Computed values

With r²SCAN, we obtain for an O atom (bonded to 4 Zn; 3.32 Å from the defect) at an O vacancy holding one H (charge -1; as H on metal; the missing O was bonded to 5 Zn; nearest metals Zn at 2.0 Å, Zn at 2.0 Å, Zn at 2.2 Å, Zn at 2.4 Å and Zn at 2.5 Å) in amorphous Ga-Zn oxide (Ga:Zn = 1:5) (remark: not checked against measurements; a learned potential made the glass; it may ionize in a larger cell; metals trap two of the electrons, and in HSE06 such forms are almost never as stable as charge +1; without the cell's charged background, about 0.2 eV higher per unit of positive charge; with the core hole its sign may differ) an initial-state O 1s core-level binding energy shift relative to the O average in the defect-free film of -0.10 eV and an initial-state O 1s core-level shift (CLS) from the same atom's binding energy in the pristine structure of -0.19 eV. Calculations on the gas-phase ligand exchange Ru(Et)Cp(CO)2 + BCl3 = RuClCp(CO)2 + BCl2CH2CH3 with ωB97X-D3(BJ) yield a Ru–C bond distance (reacting bond, first reactant) of 2.13 Å, a MBO(Ru–C) for the reacting bond in the first reactant of 0.91, a Hirshfeld atomic charge on ruthenium in reactant 1 of 0.33 e, a length of the reacting B–Cl bond in the second reactant of 1.74 Å, a Mayer bond index for the B-Cl bond that reacts in the second reactant of 1.33 and a charge on the boron centre in the second reactant by Hirshfeld partitioning of 0.16 e. Calculations on a gold-on-molybdenum substitution (AuMo) in 3R-moly disulfide in R3m with r2SCAN+rVV10 with HSE06 band edges yield a ZPL energy for electron capture by the 0 charge state of 0.79 eV, a relaxation energy for electron capture in charge state 0 of 0.05 eV and a PL band width W(300 K) for electron capture by the 0 state of 0.12 eV. Calculations on the magnesium–hydrogen complex (Mg_Ga–H_i) in ZB gallium monoarsenide (charge -1, spin 1/2, about Cs symmetry, nucleus: As with 1 H at 1.71 Å, 3 Ga at 2.45 to 2.57 Å and 1 Mg at 2.58 Å, 1.71 Å from the atom with the most spin) with r2SCAN on HSE06 geometries (remark: this charge is never the stable one; not fully relaxed) yield a C_Q(⁷⁵As) of 111 MHz and a spin density integrated over the atom's Voronoi cell of 0.118 electrons. With dielectric-dependent r2SCAN hybrid on r2SCAN geometries, we obtain for W dopant on the Ge lattice site at the Shockley partial with 30° between its line and Burgers vector in Ge (germanium) in Fd-3m (Burgers vector 1/6⟨112⟩, line along ⟨110⟩, glide plane (111), core structure: glide set, with its core atoms paired along the line, one defect per 16.1 Å of line) (remark: the same calculation in r2SCAN missed its lab check in Si; an electronic state is unsure) a binding energy to the dislocation in charge state 0 (positive = attractive) of 0.26 eV. With HSE, we obtain for B on Mg's site next to N on O's site in MgO in Fm-3m (charge +1, spin 1/2, about Cs symmetry, nucleus: O with 6 Mg at 2.00 to 2.14 Å, 3.18 Å from the atom with the most spin, mean of 2 alike) (remark: this charge is never the stable one) a Fermi contact hyperfine coupling a_iso of ¹⁷O of 0.20 MHz, a uniaxial hyperfine constant b of the oxygen-17 nucleus (A∥ = a + 2b) of -0.84 MHz, an electric quadrupole interaction constant eQV_zz/h of O-17 of -0.35 MHz, a η of 0.49, a spin density integrated over the atom's Voronoi cell of 0.003 electrons and a local p-channel spin population (PAW-sphere projection) of 0.003 electrons. Calculations on the product complex of the gas-phase ligand exchange SiH2I2 + Al(N(CH3)2)3 → SiH2IN(CH3)2 + Al(N(CH3)2)2I (singlet) with r2SCAN-D4//ωB97X-D3(BJ) (remark: not checked against measurements) yield a H − H(separated reactants) at 298 K of -169.3 kJ/mol. With HSE06-D3(BJ) on r2SCAN+rVV10 geometries, we obtain for one F atom on free-standing monolayer 1H-MoS2 with one S vacancy in the upper face (where it lands from above) a M_tot (spin) of 1 μ_B and a calculated HOMO–LUMO gap at the Γ point in a periodic sheet of 80 atoms of 1.41 eV.